Calculated properties

non-crystalline Ir₄₈Ta₁₂N₄₀ (prepared by the melt-quenching technique) was studied in LDA on PBEsol geometries (remark: some light atoms bonded to each other; its elements have begun to separate, so it may depend on the cell's size; not fully relaxed; a learned potential made the glass), where its density of states at the Fermi level equals 0.56 states/(eV atom).
Within rev-vdW-DF2, an adlayer of dmap on Al/Cu-terminated η2-CuAl(001) (axes b < c < a) (1.23 nm² cell, dmap: 1-dimethylamino-2-propoxide) (remark: not checked against measurements; may be far too high, as forms that rebuild the surface were set aside) is found to have a mean formation energy per adsorbate (4.1 per nm², against CH4(g), H2O(g), NH3(g) and H2(g)) of 3.19 eV.
Within optB88-vdW//rev-vdW-DF2, NH₃ on NH-precovered Ir(211) (9.1 NH/nm²) (A = 1.09 nm²) (remark: the same calculation in rev-vdW-DF2 missed its lab check on clean surfaces) is found to have an adsorption energy (negative if bound) of -0.94 eV and a change in adsorption energy from the clean surface (positive if weaker) of 0.49 eV.
Within r2SCAN on HSE06 geometries, Pd on Si's site in 4H-SiC (P63mc) (4H polytype, charge -1, spin 3/2, on the hexagonal site of Si, about C3v symmetry, nucleus: C with 3 Si at 1.83 to 1.84 Å and 1 Pd at 2.09 Å, 2.09 Å from the atom with the most spin) is found to have a net spin on the atom (in its Voronoi cell) of 0.294 electrons.
A Ga atom (bonded to 5 O; 3.65 Å from the defect) at an O vacancy holding one H (charge -1; as H on metal; the missing O was bonded to 2 In and 2 Ga; nearest metals Ga at 1.6 Å, In at 2.1 Å, Ga at 2.2 Å, In at 2.8 Å and Zn at 3.4 Å) in amorphous oxide with a metal composition of In:Ga:Zn = 3:2:1 was studied in r2SCAN meta-GGA (remark: such values missed their lab check; a learned potential made the glass; it may ionize in a larger cell; metals trap two of the electrons, and in HSE06 such forms are almost never as stable as charge +1; the sign means little, as η is near 1), where its quadrupole coupling C_Q of ⁷¹Ga equals -6.1 MHz and its field-gradient asymmetry η equals 0.94.
Within PBEsol on r2SCAN geometries, lithium diffusion by exchange with a vacancy in Ti₃SiC₂ (P6₃/mmc) (substitutional on the Si site, paired with V_Si) (remark: the same calculation in r2SCAN missed its lab check) is found to have an activation energy of diffusion at a fixed vacancy concentration of 0.91 eV.
Within r2SCAN meta-GGA, a Zn atom (bonded to 4 O; 2.64 Å from the defect) at interstitial H (charge +1; as a hydroxyl; nearest metals Zn at 2.3 Å, Ga at 2.6 Å, Ga at 2.6 Å, Zn at 2.6 Å and Zn at 2.7 Å) in amorphous Ga-Zn oxide (Ga:Zn = 1:1) (remark: not checked against measurements; a learned potential made the glass; without the cell's charged background, about 0.2 eV higher per unit of positive charge; with the core hole its sign may differ) is found to have an initial-state Zn 1s binding-energy shift (relative to its element's mean in the defect-free film) of 0.15 eV and an initial-state Zn 1s binding-energy shift (relative to the same atom without the defect) of 0.16 eV.
Within r2SCAN+rVV10, Be-Sn codoped zincblende GaN with 4.17% and 4.17% of the cations replaced, respectively (zero stress, one Ga₄₄Be₂Sn₂N₄₈ special quasirandom structure (SQS)) is found to have an effective coordination number of Ga of 4.0, a mean bond length of Ga of 1.944 Å, an effective coordination number of Sn of 4.0, a mean bond length of Sn of 2.045 Å, an effective coordination number of Be of 4.0 and a mean bond length of Be of 1.822 Å.
Within HSE06 hybrid DFT, a pair made of a boron-for-gallium substitution and a beryllium interstitial (B_Ga–Beᵢ) in wurtzite GaN (P6₃mc) (charge +1, spin 1/2, about Cs symmetry, nucleus: Ga with 4 N at 1.91 to 2.11 Å and 1 Be at 2.54 Å, 3.45 Å from the atom with the most spin, mean of 2 alike) (remark: this charge is never the stable one) is found to have a quadrupole coupling eQVzz/h of ⁶⁹Ga of 40.8 MHz, a field-gradient asymmetry η of 0.26, a net spin on the atom (in its Voronoi cell) of 0.006 electrons, a net s spin on the atom (in its PAW sphere) of 0.001 electrons, a net p spin on the atom (in its PAW sphere) of 0.001 electrons and a net d spin on the atom (in its PAW sphere) of 0.002 electrons.
An O atom (bonded to 2 In and 1 Ga; 2.78 Å from the defect) at an O vacancy with one H 2.7 Å away (charge -1; as H on metal; the missing O was bonded to 1 In and 2 Ga; the metals nearest to the vacant site are Ga at 0.8 Å, In at 2.3 Å, Ga at 2.8 Å, Ga at 3.2 Å and Ga at 3.5 Å) in amorphous In-Ga oxide (In:Ga = 1:2) was studied in r2SCAN meta-GGA (remark: such values missed their lab check; a learned potential made the glass; metals trap two of the electrons, and in HSE06 such forms are almost never as stable as charge +1), where its quadrupole coupling C_Q of ¹⁷O equals 6.00 MHz and its field-gradient asymmetry η equals 0.61.
Within transition-state theory on HSE06-D3(BJ)//r2SCAN+rVV10, the etch step (*N)SiF3 + HF(g) → *NH + SiF4(g) (HF breaking the last Si-N back bond, with a neighbouring group of the surface as the proton's relay; once the site has reacted with 2 HF; the site also has a dative bond to *NH2) on (10-10) surface of β-Si₃N₄ terminated by NH₂ (4.5 nm⁻²) and NH (4.5 nm⁻²) (in-plane cell area of 1.32 nm²) (remark: r2SCAN+rVV10 missed its lab check on barriers) is found to have a log10 of the rate of crossing the barrier in s⁻¹ (from the gas at 1 Torr, per free site, 250 °C) of -1.9, a log10 of the rate of crossing the barrier in s⁻¹ (from the gas at 1 Torr, per free site, 600 °C) of 1.1, a log10 of the rate constant of crossing the barrier in s⁻¹ (from the adsorbed state, 25 °C) of -9.9, a log10 of the rate constant of crossing the barrier in s⁻¹ (from the adsorbed state, 250 °C) of 1.1 and a log10 of the rate constant of crossing the barrier in s⁻¹ (from the adsorbed state, 600 °C) of 7.0.
adsorbed NbI₅ on the silicon-terminated (10-12) surface of NbSi₂ already bearing 6.5 CH₃ per square nanometer (A = 1.53 nm²) was studied in rev-vdW-DF2 (remark: the surface itself rearranges; includes a transfer of charge that depends on the cell, and is probably overstated; may include a further rebuilding of the surface), where its longest Nb-I bond length within the adsorbate equals 2.76 Å.
Within DFT-LDA, (La + Ta)-doped rutile TiO₂ (16-f.u. cell, Ti sites substituted with 1 La and 1 Ta) (lowest-energy configuration found, relaxed to zero stress, space group P1, parent rutile axes with a ≤ b) (remark: the same calculation in r2SCAN+rVV10 missed its lab check; the rutile cell is partly reconstructed; the rutile cell can't hold a distortion that may lower it; the cell is polar, so this may be a frozen ferroelectric's response; undoped rutile TiO2 comes out much too soft) is found to have a soft-mode share of the ionic permittivity along b of 0.21.
An In atom (bonded to 6 O at 2.12 to 2.29 Å) in amorphous In-Ga oxide (In:Ga = 2:1) (defect-free, quenched sample 7) was studied in r2SCAN meta-GGA (remark: such values missed their lab check, which had only other elements; a learned potential made the glass), where its quadrupole coupling C_Q of ¹¹⁵In equals 138 MHz and its field-gradient asymmetry η equals 0.46.
Within RPBE//rev-vdW-DF2, the reaction 1/2 [Cu(Me-amd)]2(g) + HCOOH(g) → Cu(s) + HMe-amd(g) + CO2(g) + 1/2 H2(g) (HMe-amd: N,N'-dimethylacetamidine, Me-amd: N,N'-dimethylacetamidinate) (remark: this method missed its lab check, putting depositions too far uphill) is found to have an electronic reaction energy of -0.81 eV, a reaction free energy with each gas at 1 bar (200 °C) of -1.59 eV, a reaction free energy with each gas at 1 bar (300 °C) of -1.73 eV and a reaction free energy with each gas at 1 bar (400 °C) of -1.87 eV.
An In atom (with a share of the trapped electrons; neighbours O at 2.16, 2.23, 2.24, 2.25 and 2.52 Å; nearest metal Zn at 2.75 Å; 2.0 Å from the defect) at an O vacancy (charge 0; the missing O was bonded to 3 In and 1 Zn; nearest metals Zn at 1.7 Å, In at 2.0 Å, In at 2.2 Å, In at 2.8 Å and Zn at 3.0 Å) in amorphous In-Ga-Zn oxide (In:Ga:Zn = 5:1:3) was studied in LAK on r2SCAN geometries (remark: such values missed their lab check, which had only other elements; a learned potential made the glass; it may ionize in a larger cell; the sign means little, as η is near 1), where its quadrupole coupling C_Q of ¹¹⁵In equals -176 MHz and its field-gradient asymmetry η equals 0.99.